Calculated properties

With PBEsol, we obtain for Zr7Ta8CrC16 (P-1, #2) a volume per atom of 11.6 A^3/atom.

With r2SCAN, we obtain for AgCuGa2O4 (P-6m2, #187) an enthalpy of formation of -1.46 eV/atom.